| crystal | symmetry | functional | remark | mixing energy relative to Na3TeF and Li3TeF in the Pm-3m structure [meV per atom] |
|---|---|---|---|---|
| LiNa2TeF | P4/mmm, #123 | WC | doubtful: the cell and its end members may not have kept one structure | 37.62 |